Simulation summary

Q: What does r2SCAN+rVV10 give for K5InSe4 (P21/c)?
A: The maximum directional lattice thermal conductivity at 300 K from the Boltzmann transport equation with r2SCAN is 0.45 W m-1 K-1.

Task: estimate the PET-MAD, in a cluster expansion on structures that the potential relaxed and DFT didn't result for Pd5CuHg3 (I4mm, no. 107) (pair: Cu Hg).
Answer: energy of ordering from the cluster expansion of a machine-learned force field 9 meV atom⁻¹